Within DFT (PBE), Ta₂MoOs [No. 225] (-1.5% biaxial strain parallel to (001)) (remark: without LO-TO splitting) is found to have a top optical phonon of 238 cm-1.
Cs2LiLaCl6 [P4/mmm] was studied in PET-MAD-S 1.6 (machine-learned potential) (remark: without LO-TO splitting), where its top optical phonon equals 279 cm-1.
CuCd₅O₆ [No. 157] was studied in MACE-MPA-0 (machine-learned potential) (remark: without LO-TO splitting), where its top optical phonon equals 441 cm-1.
Within PET-MAD-S 1.6 (machine-learned potential), Ga₂CS [No. 160] (remark: without LO-TO splitting) is found to have a top optical phonon of 646 cm-1.
InB₃N₄ [No. 25] was studied in PBE+D3(BJ) (remark: without LO-TO splitting), where its top optical phonon equals 1570 cm-1.
CrW2CN2 [Amm2] was studied in PET-OMat-S (machine-learned potential) (remark: without LO-TO splitting), where its top optical phonon equals 738 cm-1.
Within r2SCAN meta-GGA, LiAgF₂ [No. 166] (ε_[11̄00] = -3%, uniaxial) (remark: without LO-TO splitting) is found to have a top optical phonon of 491 cm-1.
A two-dimensional crystal of tungsten telluride (WTe₂) (-0.5% in-plane biaxial strain) was studied in DFT (PBEsol) (remark: without LO-TO splitting), where its top optical phonon equals 249 cm-1.